Li2Ni13Au5 in I-4, far pair; HSE12s (remark: doubtful: the run may have ended in a false, metastable or unconverged electronic or spin state); DOS near E_F (about ±0.4 eV): 0.237 states/eV per atom; spin polarization near E_F: -10.80 %; net spin magnetization integrated over the cell: 12.81 Bohr magnetons; highest spin moment of any atom: 1.062 Bohr magnetons
CoTi₄Zr in P4/mmm, No. 123, Ta_Zr defect, site fraction 1/4; HSE03; DOS near E_F (about ±0.4 eV): 0.855 states/eV per atom; spin polarization near E_F: 2.92 %; net spin magnetization integrated over the cell: 1.869 Bohr magnetons; highest spin moment of any atom: 1.534 Bohr magnetons
L10 IrV in P4/mmm, No. 123, As_Ir defect, site fraction 1/16; GGA-PBEsol; DOS near E_F (about ±0.4 eV): 0.976 states/eV per atom
CaPd₆Y in P4/mmm, No. 123, Sr_Ca defect, site fraction 1/4; GGA-PBEsol; DOS near E_F (about ±0.4 eV): 0.763 states/eV per atom
Au3Cu12Zn11Ag in Fmm2; BEEF-vdW (remark: doubtful); DOS near E_F (about ±0.4 eV): 0.293 states/eV per atom
MoNb₂Si₂ in P4/mbm, No. 127; MS0; DOS near E_F (about ±0.4 eV): 0.583 states/eV per atom
antiperovskite Cr₃GaN, P_N defect, site fraction 1/8; mBEEF; DOS near E_F (about ±0.4 eV): 0.879 states/eV per atom
CoNPtSr₂ in P4/mmm, No. 123, Va_Sr⁰ defect, 30 atoms/cell; AM05; DOS near E_F (about ±0.4 eV): 0.710 states/eV per atom
Pd₅Zn₆ in C2/m, No. 12, Ni_Pd defect (site 3 of 3), site fraction 1/15; HSEsol; DOS near E_F (about ±0.4 eV): 0.237 states/eV per atom
Hf2CSn in R3m, neutral Hf vacancy (site 2 of 2), 28-atom cell; r2SCAN+D3(BJ)-ATM; DOS near E_F (about ±0.4 eV): 0.320 states/eV per atom
BaLaO₃Sr in C2/c, No. 15; TM; DOS near E_F (about ±0.4 eV): 0.268 states/eV per atom
K₃O₉ScTa₂ in P-3m1, No. 164, Zr_Ta defect, site fraction 1/6; optB88-vdW; DOS near E_F (about ±0.4 eV): 0.604 states/eV per atom
Ni₄PdPt₃ in P4mm, No. 99, Cu_Ni defect (site 2 of 4), x_Cu = 25%; optB88-vdW; DOS near E_F (about ±0.4 eV): 1.287 states/eV per atom; spin polarization near E_F: -34.91 %; net spin magnetization integrated over the cell: 3.242 Bohr magnetons; highest spin moment of any atom: 0.772 Bohr magnetons
NbVInC in P-3m1; HSE06 hybrid DFT; DOS near E_F (about ±0.4 eV): 0.406 states/eV per atom
Hf₆PtSn in Pm-3, No. 200, Ag_Pt defect, site fraction 1/4; r2SCAN meta-GGA; DOS near E_F (about ±0.4 eV): 0.860 states/eV per atom
Sb4Se3 in R-3m; HSE06+D3(BJ); DOS near E_F (about ±0.4 eV): 0.075 states/eV per atom